compound; space group; functional; remark; result
Nb1 O4 Ti1; Cmmm, #65; r²SCAN+U; -; "⟨V_Bader⟩(Ti) 7.5 Å3; ⟨V_Bader⟩(Nb) 9.4 Å3; ⟨V_Bader⟩(O) 12.7 Å3"
As1 La4 N2 Sb2; C2/m, #12; r²SCAN+rVV10; -; "plasma energy 1.79 eV; root-mean-square Fermi velocity 3.29 ×10⁵ m/s; resistivity–mean free path product (ρλ) 61.2 ×10⁻¹⁶ Ω m²; ωp,min 0.69 eV; max. plasma freq. 2.69 eV; resistivity–mean free path product along the best axis 36.4 ×10⁻¹⁶ Ω m²"
Al9 Ni3 Sc2; C2/c, #15; r²SCAN; -; "Sc 3d PDOS at EF (states/eV/Sc atom) 1.14; Ni 3d PDOS at EF (states/eV/Ni atom) 0.42; Al 3p PDOS at EF (states/eV/Al atom) 0.18"
Ba2 Ir1 O5; Pnma, #62; r²SCAN shifted to the HSE06 gap; -; "calculated onset energy in excess of the band gap Eg 0.19 eV; energy at which direct absorption first reaches 10 per micrometre 2.33 eV; linear absorption coefficient (direct transitions, 589 nm) 0.33 per μm; theoretical maximum power conversion efficiency of a 0.5 μm thick solar cell from direct absorption 17.7 %"
La2 Mg1 S4; Pnma, #62; HSE06; -; calculated bandgap 3.7 eV
La3ZnGa3Ge2; P-62m; r²SCAN; -; "electric field gradient (EFG) Vzz at germanium nuclei -13.9 ×10²¹ V/m²; ηQ(Ge) 0.00; Ge quadrupolar coupling constant CQ (absolute value) 66.0 MHz; highest pure quadrupole resonance frequency of germanium 11.0 MHz"
Fe1 K1 Na4 O4; Pbca, #61; r²SCAN+U shifted to the HSE06 gap; -; "refractive index along the a axis at 589 nm 1.74; refractive index along the b axis at 589 nm 1.73; refractive index along the c axis at 589 nm 1.75"
B6 Dy2 Ru1; Pbam, #55; r²SCAN; 4f levels left out; calculated bandgap 0.0 eV
Na1 Ni1 P2 Rb1; Cmcm, #63; r²SCAN; -; "electric field gradient (EFG) Vzz at phosphorus nuclei 6.08 ×10²¹ V/m²; ηQ(P) 0.30"
Cu1 Ga1 P1 Pd4; P4/mmm, #123; r²SCAN; -; "G-modulus 49.1 GPa; elastic modulus 135 GPa; Poisson coefficient 0.37; ρ_calc 9.74 g/cm³; B 173 GPa; elastic anisotropy (universal index) 0.28"
Ag5 Au4 Ga1; P-1, #2; r²SCAN; -; electronic density of states N(EF) with SO coupling 0.27 per eV per atom
Cr3 Li1 Mn2 O8; R3m, #160; r²SCAN+U; -; "electron DOS effective mass 1.6 m₀; effective density of states in the conduction band at 300 K 5.3e+19 cm⁻³; separation between the lowest conduction band and the next one of the same spin 0.52 eV; energy offset to the CBM of the other spin channel 0.93 eV; hole effective mass mh* 3.1 m₀; hole DOS effective mass 4.1 m₀"